Simulation summary

Q: What does HSE06 give for Bi2CoFeO6 (I4mm)?
A: The HSE06 band gap is 2.76 eV.

Task: estimate the HSE06 result for orthorhombic Cs₃V₂Br₇ (Cmmm, orthorhombic).
Answer: HSE06 band gap 3.97 eV

Q: What does HSE06 give for Li4Ni3ScO8 (R-3m)?
A: The HSE06 band gap is 1.61 eV.

Task: estimate the HSE06 result for monoclinic Mn₂O₃ (Cc, monoclinic).
Answer: HSE06 band gap 1.50 eV
In the lab, Mn2O3 (ζ, perovskite, P-1) shows a band gap of 0.45 eV (direct).

Task: estimate the HSE06 result for CoO2 (Pnma).
Answer: HSE06 band gap 1.46 eV

Q: What does HSE06 give for monoclinic Fe₃O₃(OH)₂ (P2₁/m, monoclinic)?
A: The HSE06 band gap is 1.29 eV.

Task: estimate the HSE06 result for orthorhombic Sr₂Mn₂FeCuP₄ (Pccm, orthorhombic).
Answer: HSE06 band gap 0.39 eV

Task: estimate the HSE06 result for LiReO3 (R3c).
Answer: HSE06 band gap 0.39 eV